Simulation summary

formula; space group; theory; electrical resistivity along the a axis at 300 K [micro-ohm cm]; ρc(300 K) [micro-ohm cm]
ErMgSn; I4/mmm; r²SCAN; 20; 46